Relaxed structures from a DFT study of Y on Al's site next to Zn on Al's site in AlN (P63mc)

They can include metastable forms and reference structures, such as a clean host or a free molecule. Learned potentials proposed many of the starting structures, and made any amorphous part.

A periodic cell (Al148N150YZn, charge +1, net moment 2 μB), relaxed in r2SCAN:
300
Lattice="15.5355 0 0 -7.7677 13.4541 0 0 0 14.9367" pbc="T T T"
Al 0.009 1.803 0
Al 3.111 1.802 0.001
Al 6.211 1.798 0.001
Al 9.303 1.844 0
Al 12.443 1.853 0.001
Al -1.548 4.494 0.004
Al 1.551 4.475 0.002
Al 4.655 4.483 0.001
Al 7.756 4.493 0.005
Al -0.02 7.148 0.005
Al 6.214 7.148 0.01
Al -3.113 7.172 -0.001
Al 3.085 7.154 0.004
Al 1.459 9.801 0.006
Zn 4.68 9.757 0.01
Al -4.654 9.868 0
Al -1.581 9.861 -0.001
Al 7.81 9.874 0
Al -0.08 12.549 0.003
Al -6.169 12.571 0.007
Al -3.124 12.565 0.006
Al 6.36 12.576 0.018
N -0.002 1.792 1.9
N 3.107 1.797 1.901
N 6.214 1.795 1.902
N 9.32 1.795 1.905
N 12.427 1.794 1.905
N -1.554 4.484 1.905
N 1.551 4.48 1.902
N 4.658 4.487 1.901
N 7.763 4.486 1.904
N 10.872 4.483 1.9
N -3.111 7.174 1.901
N -0.006 7.17 1.906
N 3.097 7.173 1.907
N 6.212 7.173 1.906
N 9.318 7.176 1.9
N -4.662 9.869 1.901
N -1.562 9.867 1.902
N 1.536 9.865 1.909
N 7.77 9.869 1.902
N -6.21 12.561 1.906
N -3.111 12.561 1.906
N -0.005 12.554 1.906
N 6.218 12.557 1.906
N 4.652 9.863 2.042
N 3.108 12.552 2.095
Al 1.556 0.901 2.493
Al 4.66 0.9 2.493
Al 7.767 0.898 2.495
Al 10.871 0.918 2.539
Al 13.981 0.905 2.501
Al -0.002 3.587 2.493
Al 3.105 3.588 2.492
Al 6.211 3.588 2.492
Al 9.318 3.591 2.495
Al 12.426 3.592 2.496
Al -1.561 6.276 2.495
Al 1.543 6.27 2.494
Al 4.655 6.277 2.494
Al 7.77 6.275 2.494
Al 10.872 6.277 2.489
Al -3.112 8.967 2.491
Al -0.019 8.962 2.5
Al 3.075 8.956 2.51
Al 6.237 8.955 2.505
Al 9.327 8.967 2.491
Al -4.658 11.66 2.497
Al -1.563 11.659 2.498
Al 1.529 11.651 2.55
Al 7.78 11.66 2.504
Al 4.681 11.672 2.575
N 1.554 0.899 4.391
N 4.659 0.898 4.391
N 7.768 0.896 4.398
N 10.873 0.917 4.43
N 13.98 0.896 4.401
N -0.002 3.587 4.391
N 3.106 3.588 4.391
N 6.212 3.588 4.391
N 9.318 3.589 4.394
N 12.428 3.589 4.394
N -1.558 6.277 4.393
N 1.549 6.275 4.393
N 4.658 6.278 4.393
N 7.767 6.278 4.392
N 10.872 6.278 4.388
N -3.11 8.967 4.39
N -0.007 8.965 4.398
N 3.096 8.968 4.417
N 6.218 8.965 4.408
N 9.321 8.969 4.389
N 1.533 11.65 4.437
N -4.661 11.659 4.393
N -1.558 11.66 4.397
N 7.771 11.662 4.4
N 4.679 11.656 4.456
Al 0.003 1.797 4.981
Al 3.108 1.796 4.981
Al 6.212 1.795 4.98
Al 9.315 1.802 4.998
Al 12.429 1.802 4.999
Al -1.555 4.485 4.981
Al 1.551 4.481 4.981
Al 4.659 4.481 4.98
Al 7.765 4.484 4.98
Al 10.873 4.486 4.981
Al -3.111 7.174 4.98
Al -0.006 7.17 4.982
Al 3.101 7.164 4.984
Al 6.214 7.164 4.983
Al 9.322 7.174 4.979
Al -4.66 9.866 4.98
Al -1.561 9.865 4.983
Al 1.537 9.861 5.006
Al 4.661 9.856 4.999
Al 7.777 9.867 4.985
Al -6.207 12.562 4.981
Al -3.11 12.56 4.981
Al -0.013 12.56 5.001
Al 3.099 12.563 4.98
Al 6.23 12.564 5.009
N 0.004 1.796 6.877
N 3.108 1.796 6.878
N 6.212 1.796 6.878
N 9.319 1.795 6.896
N 12.429 1.796 6.895
N -1.554 4.484 6.879
N 1.553 4.484 6.88
N 4.66 4.484 6.88
N 7.766 4.484 6.879
N 10.873 4.486 6.879
N -3.109 7.175 6.879
N -0.002 7.172 6.881
N 3.105 7.17 6.882
N 6.213 7.172 6.881
N 9.321 7.174 6.878
N -4.661 9.866 6.878
N -1.557 9.865 6.88
N 1.549 9.863 6.902
N 4.661 9.862 6.899
N 7.771 9.864 6.88
N -6.21 12.56 6.877
N -3.108 12.559 6.878
N -0.004 12.558 6.898
N 3.106 12.557 6.892
N 6.219 12.559 6.904
Al 1.557 0.9 7.467
Al 4.66 0.899 7.468
Al 7.761 0.902 7.472
Al 10.874 0.896 7.478
Al 13.988 0.908 7.468
Al 0 3.589 7.468
Al 3.106 3.587 7.469
Al 6.213 3.588 7.469
Al 9.321 3.592 7.47
Al 12.427 3.594 7.47
Al -1.558 6.277 7.468
Al 1.549 6.274 7.469
Al 4.659 6.274 7.467
Al 7.771 6.276 7.467
Al 10.875 6.278 7.469
Al -3.11 8.967 7.469
Al -0.011 8.963 7.471
Al 3.103 8.96 7.468
Al 6.221 8.964 7.466
Al 9.327 8.966 7.467
Al -4.658 11.66 7.466
Al -1.561 11.658 7.47
Al 1.553 11.663 7.478
Al 4.658 11.662 7.476
Al 7.781 11.659 7.464
N 1.557 0.9 9.366
N 4.661 0.899 9.367
N 7.761 0.901 9.365
N 10.876 0.89 9.391
N 13.991 0.908 9.359
N 0.001 3.59 9.367
N 3.108 3.589 9.368
N 6.213 3.589 9.368
N 9.321 3.593 9.366
N 12.427 3.593 9.366
N -1.557 6.277 9.366
N 1.552 6.277 9.369
N 4.66 6.278 9.369
N 7.77 6.277 9.366
N 10.874 6.278 9.368
N -3.108 8.967 9.367
N -0.009 8.964 9.367
N 3.104 8.958 9.362
N 6.225 8.963 9.362
N 9.326 8.966 9.365
N -4.656 11.659 9.363
N -1.559 11.656 9.364
N 1.558 11.661 9.393
N 4.661 11.661 9.394
N 7.784 11.656 9.356
Al 9.311 1.801 9.947
Al 12.439 1.803 9.945
Al 6.218 7.169 9.949
Al 4.663 9.844 9.927
Al 1.548 9.85 9.938
Al 7.778 9.866 9.944
Al -0.016 12.564 9.942
Al 6.241 12.569 9.919
Al 0.008 1.799 9.956
Al 3.11 1.796 9.957
Al 6.21 1.797 9.959
Al -1.553 4.486 9.955
Al 1.554 4.483 9.957
Al 4.66 4.482 9.958
Al 7.766 4.484 9.956
Al 10.874 4.486 9.958
Al -3.109 7.174 9.957
Al -0.005 7.169 9.956
Al 3.104 7.168 9.955
Al 9.323 7.174 9.956
Al -4.658 9.867 9.954
Al -1.559 9.865 9.957
Al -6.202 12.561 9.95
Al -3.108 12.559 9.954
Al 3.107 12.557 9.986
N 9.304 1.804 11.839
N 12.449 1.805 11.837
N 6.215 7.165 11.849
N 1.542 9.837 11.833
N 4.666 9.827 11.82
N 7.778 9.872 11.845
N -6.196 12.565 11.848
N -0.027 12.568 11.832
N 6.266 12.575 11.805
N 0.009 1.799 11.857
N 3.11 1.798 11.857
N 6.211 1.798 11.859
N -1.55 4.486 11.853
N 1.554 4.483 11.857
N 4.66 4.486 11.859
N 7.763 4.487 11.854
N 10.874 4.483 11.859
N -3.109 7.174 11.857
N -0.005 7.165 11.853
N 3.105 7.166 11.858
N 9.32 7.175 11.857
N -4.659 9.868 11.854
N -1.558 9.866 11.857
N -3.11 12.563 11.851
N 3.118 12.542 11.957
Al 4.754 11.62 12.316
Al 1.562 0.901 12.443
Al 4.66 0.899 12.446
Al 7.762 0.9 12.442
Al 13.992 0.902 12.43
Al 10.876 0.964 12.416
Al 0.001 3.591 12.445
Al 3.107 3.589 12.446
Al 6.213 3.59 12.447
Al 9.315 3.597 12.446
Al 12.434 3.598 12.445
Al -1.559 6.274 12.446
Al 1.546 6.272 12.448
Al 4.66 6.275 12.445
Al 7.77 6.276 12.444
Al 10.874 6.278 12.447
Al -3.111 8.966 12.446
Al -0.018 8.951 12.444
Al 3.1 8.961 12.431
Al 6.233 8.96 12.413
Al 9.329 8.968 12.443
Al 1.481 11.621 12.398
Al -4.653 11.661 12.442
Al -1.571 11.66 12.445
Al 7.8 11.665 12.43
N 5.024 11.529 14.193
N 1.559 0.903 14.348
N 4.658 0.901 14.349
N 7.768 0.893 14.349
N 13.982 0.897 14.344
N 10.876 1.104 14.282
N -0.002 3.587 14.347
N 3.106 3.59 14.347
N 6.209 3.591 14.349
N 9.3 3.624 14.346
N 12.444 3.625 14.344
N -1.565 6.272 14.346
N 1.538 6.26 14.349
N 7.766 6.279 14.346
N 10.87 6.281 14.346
N -0.064 8.918 14.342
N 3.002 8.928 14.334
N 6.332 8.91 14.306
N -3.12 8.961 14.345
N 9.341 8.965 14.344
N 1.314 11.528 14.267
N -4.653 11.658 14.344
N -1.611 11.654 14.345
N 7.852 11.658 14.336
N 4.653 6.281 14.351
Y 3.162 12.464 14.83
Al 10.871 4.492 14.934
Al 9.322 7.175 14.935

A periodic cell (Al148N150YZn, net moment 1 μB), relaxed in r2SCAN:
300
Lattice="15.5355 0 0 -7.7677 13.4541 0 0 0 14.9367" pbc="T T T"
Al 0.007 1.803 0.002
Al 3.108 1.799 0.001
Al 12.448 1.867 0
Al -1.542 4.503 0.006
Al 1.556 4.483 0.003
Al 4.656 4.48 0.001
Al 7.756 4.495 0.007
Al 6.23 7.136 0.008
Al -3.108 7.175 0
Al -0.011 7.156 0.006
Al 3.102 7.164 0.002
Al 9.325 7.172 0.001
Al 4.726 9.738 0.018
Al 1.499 9.812 0
Al -4.657 9.864 0.001
Al 7.788 9.854 0
Al -6.172 12.563 0.008
Al -3.122 12.561 0.007
Al 6.357 12.563 0.018
N 0 1.795 1.903
N 3.107 1.795 1.901
N 6.215 1.793 1.9
N 9.321 1.797 1.9
N 12.428 1.799 1.902
N -1.551 4.487 1.906
N 1.554 4.484 1.903
N 4.659 4.483 1.901
N 7.764 4.484 1.907
N 10.874 4.485 1.9
N -3.107 7.175 1.902
N -0.001 7.171 1.906
N 3.106 7.174 1.903
N 6.216 7.167 1.908
N 9.321 7.174 1.902
N -4.66 9.867 1.902
N -1.555 9.866 1.9
N 1.549 9.864 1.902
N 4.666 9.854 1.912
N 7.77 9.864 1.904
N -6.206 12.56 1.908
N -3.109 12.56 1.907
N -0.003 12.555 1.9
N 6.227 12.558 1.912
N 3.116 12.552 2.058
Al 1.556 0.899 2.494
Al 4.66 0.899 2.492
Al 7.769 0.896 2.491
Al 10.874 0.91 2.528
Al 13.981 0.903 2.498
Al 0.001 3.589 2.493
Al 3.107 3.587 2.493
Al 6.212 3.586 2.492
Al 9.32 3.591 2.494
Al 12.428 3.594 2.495
Al -1.555 6.279 2.496
Al 1.552 6.276 2.493
Al 4.659 6.275 2.494
Al 7.771 6.275 2.498
Al 10.875 6.279 2.49
Al -3.108 8.968 2.49
Al -0.006 8.965 2.495
Al 3.101 8.966 2.498
Al 6.226 8.958 2.503
Al 9.325 8.966 2.491
Al 4.681 11.648 2.541
Al -4.657 11.658 2.498
Al -1.557 11.659 2.494
Al 1.542 11.653 2.528
Al 7.783 11.655 2.503
N 1.553 0.898 4.392
N 4.659 0.898 4.39
N 7.768 0.896 4.393
N 10.874 0.913 4.42
N 13.98 0.896 4.398
N 0 3.588 4.391
N 3.106 3.588 4.391
N 6.212 3.588 4.39
N 9.319 3.59 4.393
N 12.429 3.59 4.393
N -1.555 6.279 4.393
N 1.553 6.278 4.391
N 4.659 6.277 4.392
N 7.768 6.278 4.394
N 10.874 6.279 4.389
N -3.108 8.969 4.389
N -0.002 8.967 4.393
N 3.106 8.971 4.398
N 6.216 8.966 4.398
N 9.322 8.969 4.39
N 4.679 11.649 4.426
N -4.661 11.659 4.394
N -1.557 11.66 4.393
N 1.539 11.652 4.42
N 7.771 11.66 4.398
Al 0.001 1.795 4.981
Al 3.107 1.795 4.982
Al 6.212 1.794 4.979
Al 9.317 1.799 4.993
Al 12.429 1.8 4.995
Al -1.553 4.486 4.981
Al 1.553 4.484 4.981
Al 4.659 4.484 4.982
Al 7.765 4.485 4.98
Al 10.874 4.487 4.98
Al -3.109 7.176 4.98
Al -0.001 7.173 4.981
Al 3.106 7.173 4.981
Al 6.214 7.171 4.984
Al 9.322 7.175 4.981
Al -4.661 9.865 4.981
Al -1.556 9.865 4.98
Al 1.548 9.862 4.995
Al 4.663 9.859 5
Al 7.77 9.864 4.985
Al -6.211 12.559 4.984
Al -3.109 12.559 4.98
Al -0.007 12.557 4.993
Al 3.107 12.556 4.973
Al 6.221 12.557 5
N 0.002 1.796 6.877
N 3.105 1.795 6.88
N 6.209 1.796 6.876
N 9.318 1.796 6.889
N 12.428 1.797 6.89
N -1.553 4.486 6.878
N 1.553 4.485 6.879
N 4.658 4.485 6.88
N 7.764 4.486 6.877
N 10.873 4.488 6.877
N -3.109 7.176 6.878
N -0.001 7.174 6.878
N 3.105 7.172 6.877
N 6.212 7.174 6.88
N 9.32 7.176 6.879
N -4.662 9.866 6.879
N -1.558 9.865 6.877
N 1.55 9.864 6.89
N 4.66 9.865 6.896
N 7.768 9.866 6.88
N -6.215 12.559 6.88
N -3.11 12.559 6.877
N -0.004 12.558 6.889
N 3.106 12.557 6.882
N 6.214 12.558 6.895
Al 1.552 0.899 7.471
Al 4.658 0.898 7.468
Al 7.761 0.9 7.467
Al 10.873 0.894 7.476
Al 13.985 0.902 7.47
Al -0.001 3.589 7.469
Al 3.105 3.588 7.47
Al 6.211 3.589 7.468
Al 9.319 3.594 7.466
Al 12.427 3.594 7.468
Al -1.556 6.279 7.467
Al 1.552 6.278 7.469
Al 4.658 6.278 7.471
Al 7.767 6.279 7.468
Al 10.873 6.28 7.469
Al -3.11 8.969 7.469
Al -0.006 8.967 7.468
Al 3.104 8.963 7.469
Al 6.216 8.967 7.472
Al 9.321 8.969 7.472
Al -4.662 11.66 7.468
Al -1.56 11.658 7.466
Al 1.555 11.662 7.476
Al 4.655 11.663 7.486
Al 7.77 11.659 7.472
N 1.552 0.899 9.369
N 4.657 0.898 9.367
N 7.757 0.903 9.359
N 10.871 0.899 9.382
N 13.987 0.907 9.358
N -0.001 3.59 9.367
N 3.105 3.588 9.369
N 6.21 3.59 9.367
N 9.318 3.599 9.36
N 12.426 3.598 9.363
N -1.557 6.28 9.365
N 1.55 6.277 9.367
N 4.658 6.278 9.369
N 7.768 6.28 9.364
N 10.873 6.281 9.368
N -3.111 8.969 9.368
N -0.011 8.965 9.363
N 3.1 8.959 9.358
N 6.22 8.965 9.364
N 9.321 8.969 9.37
N -4.662 11.659 9.364
N -1.565 11.656 9.36
N 1.549 11.661 9.382
N 4.652 11.665 9.399
N 7.774 11.656 9.364
Al 9.306 1.806 9.94
Al 12.436 1.804 9.942
Al 1.548 9.854 9.942
Al -0.019 12.563 9.94
Al 0.001 1.799 9.962
Al 3.105 1.795 9.959
Al 6.207 1.797 9.958
Al -1.553 4.488 9.955
Al 1.552 4.485 9.958
Al 4.658 4.485 9.959
Al 7.763 4.488 9.954
Al 10.872 4.489 9.956
Al -3.109 7.176 9.957
Al -0.004 7.173 9.955
Al 3.103 7.171 9.962
Al 6.214 7.172 9.958
Al 9.319 7.176 9.957
Al 4.656 9.849 9.953
Al -4.662 9.867 9.957
Al -1.559 9.866 9.956
Al 7.767 9.866 9.96
Al -6.212 12.558 9.958
Al -3.113 12.558 9.954
Al 3.093 12.565 10.007
Al 6.226 12.568 9.953
N 9.284 1.832 11.827
N 12.448 1.819 11.832
N 4.659 9.726 11.827
N 1.541 9.836 11.832
N -0.052 12.57 11.827
N 6.335 12.628 11.827
N 0.012 1.814 11.862
N 3.106 1.797 11.859
N 6.204 1.799 11.858
N -1.549 4.493 11.853
N 1.553 4.484 11.858
N 4.657 4.483 11.859
N 7.759 4.49 11.851
N 10.872 4.489 11.857
N -3.108 7.176 11.857
N -0.005 7.167 11.853
N 3.095 7.154 11.862
N 6.222 7.152 11.853
N 9.322 7.174 11.858
N -4.66 9.866 11.858
N -1.559 9.865 11.857
N 7.771 9.864 11.862
N -6.19 12.561 11.853
N -3.117 12.562 11.851
N 3.008 12.614 11.928
Zn 4.715 11.628 12.345
Al 1.555 0.899 12.445
Al 4.656 0.898 12.445
Al 7.76 0.901 12.434
Al 13.992 0.917 12.441
Al 10.859 0.989 12.39
Al 0.002 3.598 12.447
Al 3.105 3.588 12.446
Al 6.211 3.591 12.445
Al 9.309 3.608 12.445
Al 12.434 3.605 12.443
Al -1.557 6.28 12.446
Al 1.545 6.271 12.447
Al 4.659 6.275 12.445
Al 7.771 6.273 12.447
Al 10.875 6.282 12.447
Al 3.095 8.95 12.441
Al 6.228 8.942 12.445
Al -3.111 8.967 12.448
Al -0.012 8.955 12.443
Al 9.325 8.967 12.448
Al 1.465 11.627 12.39
Al -4.655 11.659 12.447
Al -1.578 11.66 12.445
Al 7.798 11.661 12.445
N 4.657 0.899 14.349
N 7.771 0.895 14.344
N 10.871 1.16 14.26
N 3.105 3.588 14.348
N 6.21 3.589 14.349
N 9.299 3.637 14.345
N 12.45 3.639 14.344
N -1.557 6.28 14.347
N 7.776 6.271 14.347
N 10.877 6.285 14.347
N -0.034 8.924 14.344
N 6.268 8.9 14.346
N -3.113 8.964 14.347
N 9.335 8.961 14.348
N 1.323 11.532 14.26
N 5.005 11.461 14.332
N 7.854 11.647 14.346
N -4.65 11.656 14.347
N -1.608 11.654 14.345
N 1.556 0.9 14.351
N 13.977 0.896 14.356
N 0.002 3.593 14.351
N 1.549 6.274 14.351
N 4.659 6.274 14.351
N 3.104 8.973 14.356
Y 3.166 12.523 14.768
Al 6.211 1.795 14.935
Al 9.297 1.86 14.933
Al 10.873 4.497 14.933
Al -1.565 9.86 14.933
Al -0.07 12.544 14.933

A periodic cell (Al148N150YZn, charge -1), relaxed in r2SCAN:
300
Lattice="15.5355 0 0 -7.7677 13.4541 0 0 0 14.9367" pbc="T T T"
Al -0.001 1.794 0.005
Al 3.107 1.797 0.005
Al 6.215 1.793 0.003
Al 12.442 1.858 0.005
Al -1.544 4.498 0.008
Al 1.556 4.484 0.005
Al 4.657 4.483 0.004
Al 7.753 4.5 0.007
Al 10.873 4.495 -0.001
Al -3.109 7.174 0.001
Al -0.015 7.153 0.008
Al 3.106 7.178 0.003
Al 6.22 7.156 0.007
Al 9.32 7.175 0.001
Al -4.663 9.866 0.001
Al 7.776 9.86 -0.001
Al 6.276 12.538 0.005
Al -6.198 12.559 0.008
Al -3.134 12.557 0.008
N 0.001 1.795 1.906
N 3.106 1.797 1.903
N 6.208 1.811 1.902
N 9.325 1.802 1.904
N 12.441 1.822 1.909
N -1.549 4.489 1.908
N 1.555 4.483 1.903
N 4.66 4.485 1.903
N 7.764 4.49 1.907
N 10.874 4.489 1.904
N -3.11 7.175 1.903
N -0.011 7.156 1.906
N 3.118 7.162 1.902
N 6.217 7.17 1.907
N 9.32 7.175 1.903
N 1.551 9.749 1.85
N -4.663 9.865 1.903
N -1.558 9.864 1.896
N 4.669 9.866 1.904
N 7.771 9.864 1.904
N -6.208 12.559 1.908
N -3.13 12.558 1.906
N -0.103 12.614 1.85
N 6.244 12.555 1.909
N 3.22 12.623 2.137
Al 1.555 0.898 2.493
Al 4.664 0.897 2.488
Al 7.765 0.89 2.486
Al 13.978 0.895 2.495
Al 0.001 3.589 2.493
Al 3.108 3.589 2.492
Al 6.212 3.591 2.493
Al 9.319 3.591 2.496
Al 12.433 3.601 2.499
Al -1.557 6.279 2.497
Al 1.555 6.282 2.488
Al 4.662 6.276 2.493
Al 7.769 6.28 2.497
Al 10.874 6.281 2.492
Al -3.104 8.972 2.488
Al 0.005 8.965 2.486
Al 3.099 8.971 2.486
Al 6.215 8.966 2.496
Al 9.322 8.968 2.492
Al -4.663 11.658 2.497
Al -1.555 11.668 2.486
Al 7.782 11.658 2.499
Al 10.889 0.936 2.563
Zn 1.523 11.643 2.552
Al 4.701 11.654 2.563
N 1.555 0.898 4.393
N 4.66 0.899 4.39
N 7.769 0.902 4.398
N 13.982 0.898 4.402
N 0.001 3.589 4.393
N 3.107 3.588 4.392
N 6.213 3.592 4.394
N 9.319 3.595 4.397
N 12.433 3.598 4.4
N -1.556 6.28 4.396
N 1.555 6.277 4.39
N 4.663 6.276 4.394
N 7.77 6.28 4.395
N 10.874 6.281 4.392
N -3.107 8.97 4.39
N 0 8.966 4.394
N 3.111 8.969 4.398
N 6.219 8.964 4.397
N 9.323 8.968 4.392
N -4.661 11.659 4.396
N -1.557 11.663 4.394
N 7.779 11.659 4.4
N 10.879 0.94 4.453
N 4.7 11.643 4.453
N 1.545 11.656 4.568
Al 0.002 1.795 4.98
Al 3.109 1.795 4.979
Al 6.216 1.794 4.976
Al 9.314 1.801 5.002
Al 12.436 1.807 5.006
Al -1.55 4.49 4.983
Al 1.555 4.487 4.979
Al 4.66 4.485 4.981
Al 7.766 4.487 4.981
Al 10.874 4.488 4.982
Al -3.107 7.179 4.979
Al 0.001 7.178 4.976
Al 3.107 7.178 4.976
Al 6.215 7.173 4.981
Al 9.322 7.177 4.981
Al -4.658 9.866 4.979
Al -1.548 9.87 4.974
Al 1.554 9.868 5.001
Al 4.663 9.857 5.002
Al 7.77 9.865 4.982
Al -6.208 12.558 4.983
Al -3.105 12.557 4.976
Al 0.001 12.557 5.001
Al 3.112 12.56 4.961
Al 6.229 12.558 5.006
N 0.005 1.797 6.88
N 3.106 1.796 6.879
N 6.208 1.8 6.877
N 9.316 1.8 6.901
N 12.437 1.803 6.902
N -1.551 4.486 6.882
N 1.554 4.484 6.879
N 4.659 4.484 6.881
N 7.765 4.487 6.881
N 10.875 4.489 6.881
N -3.109 7.176 6.879
N -0.002 7.17 6.877
N 3.109 7.168 6.877
N 6.215 7.173 6.881
N 9.321 7.176 6.881
N 1.553 9.845 6.909
N -4.662 9.866 6.879
N -1.557 9.865 6.877
N 4.663 9.859 6.901
N 7.771 9.865 6.881
N -6.212 12.559 6.882
N -3.113 12.559 6.877
N -0.019 12.569 6.909
N 3.125 12.568 6.893
N 6.226 12.561 6.902
Al 1.559 11.664 7.438
Al 1.555 0.898 7.47
Al 4.659 0.898 7.465
Al 7.758 0.903 7.472
Al 10.877 0.895 7.474
Al 13.989 0.902 7.475
Al 0.002 3.589 7.47
Al 3.106 3.588 7.469
Al 6.212 3.589 7.468
Al 9.32 3.594 7.471
Al 12.429 3.595 7.473
Al -1.554 6.279 7.467
Al 1.553 6.278 7.465
Al 4.66 6.277 7.468
Al 7.768 6.279 7.469
Al 10.875 6.28 7.47
Al -3.107 8.97 7.466
Al -0.005 8.964 7.467
Al 3.107 8.959 7.472
Al 6.218 8.966 7.471
Al 9.322 8.969 7.47
Al -4.661 11.66 7.467
Al -1.561 11.659 7.467
Al 4.66 11.664 7.474
Al 7.775 11.658 7.473
N 1.553 0.898 9.369
N 4.657 0.899 9.365
N 7.758 0.907 9.363
N 10.874 0.896 9.385
N 13.989 0.902 9.367
N 0 3.588 9.369
N 3.106 3.587 9.369
N 6.211 3.59 9.367
N 9.32 3.598 9.366
N 12.427 3.596 9.368
N -1.558 6.277 9.365
N 1.552 6.275 9.365
N 4.661 6.276 9.367
N 7.768 6.279 9.367
N 10.873 6.28 9.37
N -3.113 8.966 9.365
N -0.013 8.961 9.361
N 3.11 8.957 9.363
N 6.222 8.964 9.366
N 9.321 8.968 9.37
N -4.664 11.658 9.365
N -1.568 11.654 9.361
N 1.555 11.661 9.366
N 4.659 11.661 9.385
N 7.774 11.656 9.368
Al 9.311 1.801 9.943
Al 12.435 1.8 9.947
Al 1.549 9.855 9.928
Al 4.662 9.855 9.943
Al -0.012 12.56 9.928
Al 6.223 12.561 9.947
Al 0.002 1.795 9.963
Al 3.106 1.794 9.959
Al 6.208 1.796 9.958
Al -1.553 4.486 9.958
Al 1.553 4.485 9.959
Al 4.659 4.484 9.959
Al 7.764 4.487 9.957
Al 10.873 4.487 9.96
Al -3.108 7.175 9.957
Al -0.003 7.171 9.953
Al 3.106 7.17 9.958
Al 6.214 7.172 9.957
Al 9.32 7.175 9.959
Al -4.662 9.866 9.957
Al -1.559 9.864 9.952
Al 7.769 9.865 9.96
Al -6.213 12.557 9.958
Al -3.113 12.558 9.953
Al 3.101 12.554 9.981
N 9.3 1.812 11.829
N 12.447 1.809 11.835
N -0.004 7.161 11.846
N 1.544 9.831 11.815
N 4.665 9.84 11.829
N -1.562 9.862 11.847
N -3.123 12.562 11.846
N -0.035 12.567 11.815
N 6.236 12.566 11.835
N 0.002 1.796 11.863
N 3.104 1.795 11.859
N 6.204 1.798 11.856
N -1.55 4.486 11.854
N 1.553 4.482 11.859
N 4.657 4.483 11.858
N 7.76 4.489 11.853
N 10.873 4.486 11.86
N -3.11 7.173 11.856
N 3.105 7.165 11.856
N 6.213 7.167 11.853
N 9.319 7.175 11.858
N -4.664 9.866 11.856
N 7.767 9.865 11.86
N -6.212 12.56 11.854
N 3.098 12.552 11.927
Al 4.657 0.896 12.448
Al 7.763 0.897 12.431
Al 13.981 0.897 12.446
Al 10.871 0.956 12.413
Al 3.105 3.587 12.449
Al 6.211 3.588 12.449
Al 9.312 3.596 12.447
Al 12.432 3.596 12.449
Al -1.556 6.276 12.448
Al 1.55 6.277 12.448
Al 4.659 6.276 12.449
Al 7.765 6.278 12.449
Al -3.111 8.967 12.448
Al -0.012 8.954 12.435
Al 3.104 8.966 12.431
Al 6.217 8.958 12.447
Al 1.48 11.618 12.398
Al 4.71 11.628 12.413
Al -4.664 11.66 12.448
Al -1.574 11.658 12.435
Al 7.776 11.661 12.449
Al 1.553 0.896 12.451
Al -0.001 3.589 12.451
Al 10.873 6.28 12.45
Al 9.321 8.968 12.45
N 1.281 11.503 14.237
N 4.656 0.898 14.349
N 7.771 0.899 14.33
N 10.872 1.151 14.265
N 3.106 3.587 14.348
N 6.209 3.59 14.348
N 9.297 3.64 14.345
N 12.448 3.636 14.346
N -1.562 6.273 14.345
N 1.552 6.274 14.349
N 4.66 6.274 14.348
N 7.768 6.279 14.347
N 10.872 6.285 14.348
N -0.053 8.907 14.323
N 6.247 8.923 14.345
N -3.122 8.961 14.345
N 3.11 8.972 14.33
N 9.325 8.964 14.348
N 4.879 11.532 14.265
N -1.635 11.646 14.323
N -4.67 11.657 14.345
N 7.819 11.654 14.346
N 1.554 0.899 14.352
N 13.976 0.894 14.353
N 0.002 3.588 14.352
Al 9.298 1.86 14.934
Al 1.486 9.794 14.928
Al 4.706 9.815 14.934
Al -1.567 9.859 14.928
Al -0.097 12.536 14.928
Y 3.062 12.532 14.927
